Calculated properties

formula	space group	system	method	remark	isotropic ²⁹Si hyperfine coupling a [MHz]	axial ²⁹Si hyperfine coupling b (A∥ = a + 2b) [MHz]
4H-SiC	P63mc	Be on Si's site next to P on Si's site, 4H polytype, charge 0, spin 1/2, on the hexagonal site of Si and the quasi-cubic site of Si, about C1 symmetry, nucleus: Si with 4 C at 1.86 to 1.90 Å, 1.86 Å from the atom with the most spin, the 3rd highest in isotropic coupling's size of 3 such	PBEsol on HSE06 geometries	the isotropic part lacks core polarization	16.6	-0.11
diamond cubic Si	Fd-3m	Sb on Si's site next to Te on Si's site, charge 0, spin 1/2, about C3v symmetry, nucleus: Si with 4 Si at 2.35 to 2.36 Å, 3.87 Å from the atom with the most spin, mean of 3 alike	PBEsol on HSE06 geometries	the cell is far too small for this state; the isotropic part lacks core polarization	-5.98	-0.65
beta-Si3N4	-	Hf-Si pair (Hf_{Si}–Si_{N}), charge -2, spin 1/2, on the N site with 3 Si at a mean 1.74 Å, about C1 symmetry, nucleus: Si with 1 N at 2.21 Å and 2 Si at 2.39 to 2.46 Å, part of the defect and with the most spin	r²SCAN on HSE06 geometries	the isotropic part lacks core polarization	-22.2	-51.0
α-quartz SiO2	P3221	Hf on Si's site next to Zr on Si's site, charge -1, spin 1/2, about C1 symmetry, nucleus: Si with 4 O at 1.58 to 1.63 Å, 5.16 Å from the atom with the most spin	DD-PBE0 on HSE06 geometries	a lower, rearranged state exists; the isotropic part lacks core polarization	-9.04	-0.71